First-principles data

crystal, space group, case, theory, remark, result
intermetallic In2PtAg, P4/mmm, -, HSE06, doubtful: it includes the strain energy of another functional's geometry, formation energy -0.27 eV/atom
SbAlF6, R-3, -, PBEsol, -, calculated smallest direct gap 4.635 eV
vanadium tin oxide (V6Sn2O), P-3m1, at the lattice parameters of Ti6Sn2O, HSE06, -, calculated band gap 0.00 eV
LiGaSeS, I212121, -, PBEsol, -, hole mass (harmonic mean over directions) 0.513 m_e; shear modulus (Hill average) 19.53 GPa; Young's modulus (Hill average) 50.80 GPa; highest zone-centre vibration of the computed cell 371.9 cm⁻¹; energy of mixing from LiGaS2 and LiGaSe2 in the I-42d structure 3.858 meV/atom; Poisson's ratio (Hill average) 0.300
intermetallic Ag2PtPd, P4/mmm, -, MACE-MPA-0 (machine-learned potential), without LO-TO splitting, highest zone-center phonon 161 cm-1
InGaPoSe2, Cc, -, optB88-vdW, doubtful: it includes the strain energy of another functional's geometry, formation energy -0.40 eV/atom
titanium aluminum arsenide (Ti6Al2As), P-62m, -, PBEsol, -, volume 16.3 Å³/atom
intermetallic CaCu4In, F-43m, "+1.5% strain along [001], no Poisson relaxation", HSE03, -, lowest optical phonon at the zone centre (negative if imaginary) 94.18 cm⁻¹
K4Cu4SeS3, Imm2, -, HSE06, -, mean distance from S to its 3 nearest neighbours 2.320 Å
intermetallic Rh3Ir, Pm-3m, -, GAM, -, density of states within about 0.2 eV of the Fermi level 1.476 states/eV per atom; mean Fermi velocity 4.428 10⁵ m/s
intermetallic SrScPd2Al, I-4m2, -, r2SCAN, -, "density of states within about 0.2 eV of the Fermi level 0.640 states/eV per atom; Drude plasma energy (mean over directions) 3.830 eV; Drude plasma energy (in the basal plane) 3.958 eV; Drude plasma energy (along c) 3.561 eV; resistivity times mean free path, ρλ (mean over directions) 15.60 10⁻¹⁶ Ω m²; resistivity times mean free path, ρλ (in the basal plane) 14.68 10⁻¹⁶ Ω m²"
intermetallic Zr2CuHg, P4/mmm, -, PBEsol, -, volume 18.5 Å³/atom
sodium lithium tantalum sulfide (Na2LiTaS4), P-42m, -, PBEsol, -, lowest optical phonon at the zone centre (negative if imaginary) 40.99 cm⁻¹; mean electronic relative permittivity 2.520; long-wavelength refractive index (mean over directions) 1.588; birefringence (extraordinary less ordinary index) 0.092
Hf4CN3, I4/mmm, -, HSE06, -, calculated band gap 0.00 eV
intermetallic MnGa4, Pnnm, -, r2SCAN+SOC, not the ground state, magnetic moment 0.72 μB/atom
intermetallic WPt2Cu, P4/mmm, -, rev-vdW-DF2, -, volume 14.5 Å³/atom
Cd5SSe2Te2, R3m, -, PET-OMAD-S+D3(BJ) (machine-learned potential), -, bulk modulus 52 GPa
RbLi2BiBr3Cl3, P1, "biaxial ε∥ = -0.5%, (100) plane", GW (G0W0@r2SCAN), -, calculated smallest direct gap 5.785 eV
intermetallic ScRuNiGa, F-43m, -, RPA@r2SCAN, -, formation energy -0.56 eV/atom
RbSbO2, C2/c, -, r2SCAN, -, lowest optical phonon at the zone centre (negative if imaginary) 58.96 cm⁻¹; mean lattice thermal conductivity at 300 K 1.869 W/(m K); mean lattice thermal conductivity at 300 K with a single isotope of each element 1.874 W/(m K)
lithium vanadium oxide (LiVO2), R-3m, -, vdW-DF-C09, -, volume 8.3 Å³/atom
Sn3TeS2Se3, P3m1, -, rVV10, without LO-TO splitting, highest zone-center phonon 288 cm-1
AgBS2, I-42d, "biaxial ε∥ = -3%, (001) plane", M06-HF, -, calculated band gap 7.97 eV
intermetallic BaAlZn2Ga2, P-3m1, at the lattice parameters of BaMgZn2Ga2, PBEsol+D3(BJ), -, density of states within about 0.2 eV of the Fermi level 0.455 states/eV per atom
W4S5Se3, P3m1, at p = 1.5 GPa, GFN1-xTB (tight binding), -, calculated smallest direct gap 0.959 eV
rubidium magnesium indium chloride (RbMgInCl6), P312, -, PBEsol, -, lowest optical phonon at the zone centre (negative if imaginary) 56.42 cm⁻¹; mean electronic relative permittivity 2.711; long-wavelength refractive index (mean over directions) 1.647; birefringence (extraordinary less ordinary index) -0.101
intermetallic Sr2CdBi2, Cmc21, -, HSE06, -, calculated smallest direct gap 0.456 eV
Pd3PtAg2S6, P-3m1, at 8 GPa, HSE06, -, volume 17.0 Å³/atom
ZrAl3-type Pd3In, -, "+2% (100) biaxial strain, out-of-plane dimension fixed", HSE06, -, calculated band gap 0.00 eV
copper zinc hafnium sulfide (Cu2ZnHfS4), I-42m, "biaxial ε∥ = +1.6%, (001) plane", HSE06, -, calculated smallest direct gap 2.370 eV
intermetallic Ni2CuIn, P4/mmm, -, SevenNet-0 (machine-learned potential), -, shear modulus (Hill average) 40.56 GPa; Young's modulus (Hill average) 111.4 GPa; energy relative to the I4/mmm structure 15.65 meV/atom; Poisson's ratio (Hill average) 0.373; longitudinal speed of sound in a polycrystal 4.662 km/s; transverse speed of sound in a polycrystal 2.099 km/s
SnGeO4, Cmmm, "biaxial ε∥ = -1.5%, (001) plane", AM05, -, calculated smallest direct gap 0.483 eV